Q: What does r²SCAN+rVV10 with HSE06 band edges give for the point defect Na_Ge in rhombohedral GeTe (remark: this method missed its lab check)?
A: The max. stable charge state q is 0.00 e and the q_min (lowest stable charge state) is -1 e.

Task: estimate the HSE06 result for the point defect As_Te in rhombohedral Sb₂Te₃ [R3̄m] (on the 6c site with 3 Sb neighbours at a mean 3.00 Å) (remark: this method missed its lab check).
Answer: max. stable charge state q 0.00 e and q_min (lowest stable charge state) -1 e

Task: estimate the HSE06 result for the point defect Hf_Bi in Aurivillius-phase SrBi₂Ta₂O₉ [Cmc2₁] (remark: a further charge may be stable; this method missed its lab check).
Answer: max. stable charge state q 1 e and q_min (lowest stable charge state) 0.00 e

Task: estimate the r²SCAN with HSE06 band edges result for the point defect Crᵢ in cubic BAs [F4̄3m] (remark: a lower state may be missing; a further charge may be stable; a charge may not be stable).
Answer: max. stable charge state q 2 e

Task: estimate the r²SCAN+rVV10 with HSE06 band edges result for the point defect Sn_Zn in cubic ZnTe [F4̄3m] (remark: a further charge may be stable).
Answer: max. stable charge state q 2 e

Q: What does DD-RSH-CAM give for interstitial H in zinc-blende GaSb [F-43m] (remark: this method missed its lab check)?
A: The max. stable charge state q is 1 e and the q_min (lowest stable charge state) is -1 e.

Task: estimate the DD-RSH-CAM result for the point defect Cuᵢ in B-Ta₂O₅ (remark: a further charge may be stable; a lower state may be missing; this method missed its lab check).
Answer: max. stable charge state q 3 e and q_min (lowest stable charge state) 0.00 e

Q: What does HSE06 give for the point defect Pt_Al in α-Al₂O₃ (remark: a charge may not be stable; the carriers may be the host's own)?
A: The max. stable charge state q is 2 e.

Task: estimate the r²SCAN with HSE06 band edges result for the point defect Moᵢ in alpha-Ga₂O₃ [R3̄c] (remark: a lower state may be missing; the guest may have taken a host atom's site; a further charge may be stable).
Answer: max. stable charge state q 6 e

Task: estimate the DD-RSH-CAM result for the point defect Crᵢ in trigonal Te [P3₁21] (remark: a lower state may be missing; a charge may not be stable; a further charge may be stable; this method missed its lab check).
Answer: max. stable charge state q 2 e

Task: estimate the DD-RSH-CAM result for interstitial H in zinc-blende InAs [F-43m] (remark: this method missed its lab check).
Answer: max. stable charge state q 1 e and q_min (lowest stable charge state) 0.00 e

Q: What does HSE06 give for the point defect Taᵢ in diamond cubic Si [Fd3̄m] (remark: a lower state may be missing; this method missed its lab check)?
A: The max. stable charge state q is 2 e and the q_min (lowest stable charge state) is -1 e.

Q: What does r²SCAN with HSE06 band edges give for the point defect Taᵢ in diamond-cubic Ge (remark: a lower state may be missing; a charge may not be stable; this method missed its lab check)?
A: The max. stable charge state q is 2 e.

Q: What does r²SCAN+rVV10 with HSE06 band edges give for La on W's site in 2H-WSe2 [P63/mmc] (remark: this method missed its lab check)?
A: The max. stable charge state q is 0.00 e.

Q: What does DD-RSH-CAM give for interstitial Pt in hexagonal La2O3 [P-3m1] (remark: a further charge may be stable; a lower state may be missing; this method missed its lab check)?
A: The max. stable charge state q is 4 e and the q_min (lowest stable charge state) is 0.00 e.

Task: estimate the DD-RSH-CAM result for the point defect S_O in anatase TiO₂ [I4₁/amd] (remark: a further charge may be stable).
Answer: max. stable charge state q 6 e and q_min (lowest stable charge state) 0.00 e